DFT results

With GGA-PBEsol, we obtain for Ba2HoTaO6 (#87) a total magnetic moment per atom of 0.40 Bohr magnetons per atom. With r2SCAN+rVV10, we obtain for TaNbCo5Ni (#123) a density of electronic states g(E) within roughly 0.4 eV on either side of the Fermi level of 0.776 states/eV per atom. With OFR2, we obtain for yttrium on the platinum site in 1T-PtSe2 (#164) (site fraction 1/9) a density of electronic states g(E) within roughly 0.4 eV on either side of the Fermi level of 0.247 states/eV per atom. Calculations on W3Mo3Al2 (#155) with HSE06 yield a density of electronic states g(E) within roughly 0.4 eV on either side of the Fermi level of 0.327 states/eV per atom. Calculations on a neutral aluminum vacancy defect in NbPd9Al2 (#123) (48-atom supercell, referenced to the pure elements) with PET-OMAD-S (machine-learned potential) yield an E_form of 3.66 eV. Calculations on a neutral arsenic interstitial in La4AsTe7 (#115) (calculated in a cell of 24 atoms) with HSE06 (remark: doubtful: the cell's symmetry or starting geometry may have kept it from a lower structure) yield a density of electronic states g(E) within roughly 0.4 eV on either side of the Fermi level of 0.280 states/eV per atom. Calculations on CaPb2SnTe4 (P2/m) with r²SCAN yield a shear modulus (VRH average) of 25.36 GPa, a Hill Young's modulus E_H of 63.33 GPa, a Poisson's ratio (Hill) of 0.249, a speed of sound (longitudinal, polycrystalline) of 3.379 km/s, a polycrystalline shear wave velocity of 1.954 km/s and a Debye temperature from elastic constants of 199.6 K. With GGA-PBEsol, we obtain for ruthenium on the cobalt site (next to 4 Mn and 8 Ni) in MnFeCo2Ni4 (#123) (site fraction 1/8) an energy of substitution of 0.31 eV.